[DFT-PBEsol] Na₂InAsIBr₅ [P1, No. 1]: transverse speed of sound in a polycrystal = 1.259 km/s, elastic Debye temperature = 132.7 K
[DFT-PBEsol] ZrVW2 [P4/mmm]: bulk modulus = 202 GPa
[rev-vdW-DF2] PtAl₄Sn [P4/mmm, No. 123], at the lattice parameters of PtAl₄Ge: density of states within about 0.2 eV of the Fermi level = 0.231 states/eV per atom
[hybrid DFT (HSE06)] Cs₂GeCl₅Br [I4mm, No. 107], ε_[110] = -0.8%, uniaxial: volume = 33.0 Å³/atom